Pd9AlIn2 (space group Immm) (+2.4% biaxial strain in the (001) plane) was studied in TM, where its electronic DOS in a window of about ±0.4 eV centered on the Fermi energy equals 0.572 states/eV per atom. Within hybrid DFT (HSE06), Al3N2Sb (space group No. 156) (remark: doubtful) is found to have an electronic DOS in a window of about ±0.4 eV centered on the Fermi energy of 0.141 states/eV per atom. intermetallic Ti2Ir2Rh3Pt (space group No. 69) was studied in DFT (r2SCAN), where its electronic DOS in a window of about ±0.4 eV centered on the Fermi energy equals 0.645 states/eV per atom, its ω_max(Γ) of the simulation cell equals 257.2 cm-1 and its TiIrPt2–TiIrRh2 mixing energy (P4/mmm endmembers as reference) equals -21.23 meV atom⁻¹. Within DFT (PBEsol), intermetallic PdCd (space group No. 51) (lattice parameters set to PdAg values) is found to have an electronic DOS in a window of about ±0.4 eV centered on the Fermi energy of 0.284 states/eV per atom, a direction-averaged Drude plasma frequency of 7.327 eV and a ⟨ρλ⟩ (orientational average) of 9.985 10⁻¹⁶ Ω m².